First-principles data

potassium actinium plutonium sulfide (K$_3$AcPu$_2$S$_6$) (space group C2/m)
functional: HSE06 hybrid DFT
computed band gap E$_g$: 2.2 eV

thallium lutetium sulfide (TlLuS$_2$) (space group P6$_3$/mmc)
functional: r2SCAN+rVV10
DOS effective mass m$_d$* of the conduction band: 0.67 m_e
CB effective density of states at 300 K: 1.4e+19 per cm³
energy difference between the first and second conduction bands: 0.50 eV
hole effective mass: 0.37 m_e
density of states effective mass of holes: 0.43 m_e
effective density of states for holes at T = 300 K: 7.1e+18 per cm³

Sc3Os2Al (space group P4/mmm)
functional: r2SCAN meta-GGA
density of states at the Fermi energy including spin-orbit interaction: 0.50 per eV per atom
cohesive energy E$_c$ including the spin-orbit interaction: 5.70 eV/atom

lithium lead protactinium selenide (Li$_3$Pb$_2$PaSe$_6$) (space group C2/m)
functional: r2SCAN+rVV10
average partial charge on lithium by Bader partitioning: 0.91 e
average partial charge on lead by Bader partitioning: 0.96 e
average partial charge on protactinium by Bader partitioning: 2.16 e
average partial charge on selenium by Bader partitioning: -1.13 e

barium silver fluoride (BaAgF$_6$) (space group P$\bar{1}$)
functional: r2SCAN meta-GGA
stiffness matrix element C$_{44}$: 32.6 GPa
stiffness matrix element C$_{55}$: 30.5 GPa
stiffness matrix element C$_{66}$: 24.3 GPa
stiffness matrix element C$_{14}$: 10.6 GPa
stiffness matrix element C$_{15}$: -0.1 GPa
stiffness matrix element C$_{16}$: -1.6 GPa

RhPt$_2$Zn intermetallic (space group P4/mmm)
functional: r2SCAN meta-GGA
average partial charge on rhodium by Bader partitioning: 0.00 e
average partial charge on platinum by Bader partitioning: -0.37 e
average partial charge on zinc by Bader partitioning: 0.74 e

Cs2RbRuF6 (space group Fm-3m)
functional: r2SCAN meta-GGA
energy above the ground-state hull: 0.0 meV per atom
cohesive energy: 4.00 eV/atom
density: 4.69 g cm⁻³

UNaI$_4$Br$_2$ (space group C2)
functional: HSE06 hybrid DFT
computed min. direct gap: 1.99 eV

lanthanum copper scandium sulfide (La$_2$CuScS$_5$) (space group Cmc2$_1$)
functional: r2SCAN meta-GGA
effective mass of electrons along the crystallographic a axis: 1.0 m_e
conduction-band effective mass along c: 1.1 m_e
electron m* (∥ b): 3.8 m_e

zinc plutonium bromide (Zn$_2$PuBr$_8$) (space group C2/m)
functional: HSE06 hybrid DFT
computed band gap E$_g$: 1.1 eV

barium zirconium ruthenium oxide (Ba$_3$ZrRuO$_7$) (space group I4mm)
functional: r2SCAN meta-GGA
ΔH$_f$: -2.8 eV/atom

ThC$_2$O$_6$ (space group C2/c)
functional: r2SCAN meta-GGA
oxygen 2p occupation number per atom: 4.6
oxygen 2p band centre (filled states only, valence band top at zero): -2.97 eV

barium manganese nitride (Ba$_3$Mn$_3$N$_5$) (space group P$\bar{1}$)
functional: r2SCAN meta-GGA
average volume per atom: 17 Å³ per atom

BaCl$_2$·2H$_2$O (space group P2$_1$/c)
functional: r2SCAN meta-GGA
stiffness matrix element C$_{11}$: 38.8 GPa
stiffness matrix element C$_{12}$: 23.7 GPa
stiffness matrix element C$_{13}$: 26.6 GPa
stiffness matrix element C$_{22}$: 45.8 GPa
stiffness matrix element C$_{23}$: 24.3 GPa
stiffness matrix element C$_{33}$: 56.5 GPa

Y3Rh4Sn4 (space group Immm)
functional: r2SCAN meta-GGA
average partial charge on yttrium by Bader partitioning: 1.73 e
average partial charge on rhodium by Bader partitioning: -1.05 e
average partial charge on tin by Bader partitioning: -0.24 e

calcium cadmium neptunium oxide (Ca$_2$CdNpO$_6$) (space group R3)
functional: r2SCAN meta-GGA
average volume per atom: 14 Å³ per atom